Computed values

Task: estimate the GGA-PBEsol result for PbRu3O8 (lead ruthenium oxide) (space group C2/m).
Answer: lattice constant a 9.018 Å, lattice constant b 6.450 Å and lattice constant c 4.663 Å

Task: estimate the r²SCAN result for a (11-20) thin film of InGaNAs (about 7 Å thick, orientation given in the ordered crystal's axes, with phosphorus in place of the outermost arsenic).
Answer: ionization potential 4.83 eV

Q: What does GGA-PBEsol give for a sheet of Ge2SSe?
A: The lattice constant a is 3.850 Å, the lattice constant b is 4.032 Å and the height between the outermost atoms is 2.483 Å.

Q: What does r²SCAN give for RuFe2Ni intermetallic (space group P4/mmm)?
A: The density of states within about 0.2 eV of the Fermi level is 0.945 states/eV per atom, the mean Fermi velocity is 2.475 10⁵ m/s, the spin polarisation near the Fermi level is -48.61 % and the largest spin moment on one atom is 3.221 μB.

Q: What does PBE+D3(BJ) give for a sheet of MoTe2 (space group P21/m) (2 layers) (remark: doubtful)?
A: The height between the outermost atoms is 10.88 Å and the mean spacing of the layers is 6.754 Å.

Task: estimate the r²SCAN result for BAl2P2As(100) (space group Imm2) (9.2-Å-thick slab).
Answer: surface energy 0.97 J/m²

Q: What does MACE-MPA-0 (machine-learned potential) give for BaSrBiSb5 (barium strontium bismuth antimonide) (space group P4/mmm)?
A: The elastic constant C44 is 10.26 GPa, the highest zone-centre vibration of the computed cell is 113.5 cm⁻¹, the Poisson's ratio (Hill average) is 0.398, the longitudinal speed of sound in a polycrystal is 2.846 km/s, the transverse speed of sound in a polycrystal is 1.174 km/s and the elastic Debye temperature is 125.8 K.

Q: What does PBE+D3(BJ) give for Cs2LiAgCl4 (cesium lithium silver chloride) (space group P4mm)?
A: The bulk modulus is 19 GPa.